At the PET-MAD-S 1.6 (machine-learned potential) level, monoclinic Ti3ZrSi4 [P21/m] (+1.5% uniaxial deformation along [010]) shows a V/N of 15.7 Å^3/atom. According to r2SCAN meta-GGA, tetragonal Ti2FeNaO6 [P4mm] has a magnetization M of 0.00 Bohr magnetons per atom.